Calculated properties

Ca2Zn3Ga5 (Ibam, orthorhombic) | r2SCAN | states at the Fermi level per eV per atom of its element (Ca 3d) 0.26 | states at the Fermi level per eV per atom of its element (Zn 3d) 0.012 | states at the Fermi level per eV per atom of its element (Ga 4s) 0.034 | states at the Fermi level per eV per atom of its element (Ga 4p) 0.32
La3PdAg (P-1) | r2SCAN | resistivity times mean free path along worst axis 32.5 ×10⁻¹⁶ Ω m²
Y2ScHfAs4 (P2/m, monoclinic) | r2SCAN | mean interband ε2 from 800 to 2500 nm 4.2
Pd7InP2Te2 (I4/mmm, tetragonal) | r2SCAN | resistivity times mean free path along worst axis 67.0 ×10⁻¹⁶ Ω m²
PuRhPdAu (Pmmm) | r2SCAN | states at Fermi level with spin-orbit coupling 0.34 per eV per atom
KGdCu2F8 (I422, tetragonal) | r2SCAN | energy above hull 20 meV/atom | cohesive energy 4.55 eV/atom | density 4.74 g/cm³
perovskite YCrO3 | r2SCAN+U | Neel temperature 71 K | mean field temperature 99 K | Curie Weiss temperature -102 K | magnon bandwidth 18 meV | fastest magnon speed 6.1 km/s; vs measured: Néel temperature 140 K
MnPt2Au6 (C2/m, monoclinic) | r2SCAN | states at Fermi level with spin-orbit coupling 0.30 per eV per atom
Ca3P2S8 (P-3m1) | r2SCAN | nearest neighbours (P–S) 1.99 Å | nearest neighbours (Ca–S) 2.72 Å
PdTcF6 (R-3) | r2SCAN shifted to the HSE06 gap | onset of direct absorption at 1 per μm 3.42 eV | calculated onset above band gap 0.04 eV | onset of direct absorption at 10 per μm 3.56 eV | direct absorption at 589 nm 0.00 per μm | efficiency of an ideal solar cell 0.5 μm thick by direct absorption 1.6 %
Y2TaPt4Ga3 (P-4m2) | r2SCAN | electrons per atom (filled shells, Ga 4s) 1.2 | band centre from the Fermi level (filled shells, Ga 4s) -7.29 eV | electrons per atom (filled shells, Ga 4p) 2.4 | band centre from the Fermi level (filled shells, Ga 4p) -3.50 eV
In2USnBr8 (P-1, triclinic) | HSE06 | calculated band gap 1.99 eV
CeAsS (Pnma) | r2SCAN | mean Bader charge (Ce) 1.79 e | mean Bader charge (As) -0.52 e | mean Bader charge (S) -1.26 e
Hg3GeS2F6 (P-3m1, trigonal) | r2SCAN+rVV10 | volume 17.8 Å³/atom
SrSc(BO3)2 (R-3, rhombohedral) | HSE06 | calculated band gap 0.00 eV
ThPaN3 (Pnma) | r2SCAN | hole mass (along c) 0.78 m_e | hole mass (along a) 0.96 m_e | hole mass (along b) 2.4 m_e
Ti4Zn5Ga2 (P2/m) | r2SCAN | states at the Fermi level per eV per atom of its element (Ti 3d) 0.97 | states at the Fermi level per eV per atom of its element (Zn 3d) 0.013 | states at the Fermi level per eV per atom of its element (Ga 4s) 0.020 | states at the Fermi level per eV per atom of its element (Ga 4p) 0.18
RbPuSiSe4 (P-1) | r2SCAN+rVV10 | volume 29.1 Å³/atom
AgNiAuO4 (Imma, orthorhombic) | r2SCAN+U | plasma frequency 1.43 eV | rms Fermi velocity 1.63 ×10⁵ m/s | resistivity times mean free path 41.5 ×10⁻¹⁶ Ω m² | lowest plasma frequency 0.67 eV | highest plasma frequency 1.95 eV | resistivity times mean free path along best axis 22.9 ×10⁻¹⁶ Ω m²
Na2USiO6 (I41/acd, tetragonal) | r2SCAN | distance to the next valence band 0.00 eV
Ag2CdBr2Cl2 (Pmn21, orthorhombic) | HSE06 | calculated least direct gap 2.91 eV | calculated band gap with spin-orbit coupling 2.86 eV
Fe2Si3 (P-3m1) | r2SCAN | permittivity at 633 nm (ε1) 1.3 | permittivity at 633 nm (ε2) 11
Pt4B (I41/amd) | r2SCAN | mean interband ε2 from 800 to 2500 nm 42
CrHfNbO6 (P42nm) | r2SCAN+U shifted to the HSE06 gap | refractive index at 589 nm (across c) 2.23 | refractive index at 589 nm (along c) 2.36